1. Ca6AuMg in C2/m, (100) surface, 11.8 Å film: PBEsol vacuum work function 2.80 eV
2. orthorhombic PtSi, (001) surface, 9.0 Å thick film: WC vacuum work function 4.80 eV [expt.: PtSi (Pnma): work function = 5.4 eV (300 K)]
3. Pt2GeSi in P21, (001) surface, 10.9 Å film: PBEsol vacuum work function 4.69 eV
4. Sn3GeTe2S2Se4, 2D sheet: PBE (remark: doubtful) vacuum work function 5.07 eV
5. Ti-Mo-Co compound TiMoCo in Ima2, (010) surface, 8.8 Å thick film: r²SCAN vacuum work function 3.65 eV
6. SnMoS4 in Pmmn, sheet, 1 layer: PBE vacuum work function 5.91 eV
7. Cu-Au-Sn compound CuAuSn, film with its surfaces parallel to the (001) planes, ~13 Å thick ({001} of the parent tetragonal lattice): r²SCAN vacuum work function 4.62 eV
8. Fe4S2TeSe, 2D sheet: PBE (remark: doubtful) vacuum work function 4.82 eV
9. gallium aluminum oxide GaAlO3 in R3m, 2D sheet, 3 monolayers: PBE+D3(BJ) (remark: doubtful) vacuum work function 4.07 eV
10. Fe-Ru compound FeRu3 in P63/mmc, (0001) surface, 4.2 Å thick film: PBEsol (remark: doubtful) vacuum work function 5.12 eV
11. NbSiAs, film with its surfaces parallel to the (100) planes, approx. thickness 10 Å, Ge instead of the outermost As: PBE vacuum work function 4.54 eV
12. YCI, 2D sheet: optB86b-vdW vacuum work function 4.58 eV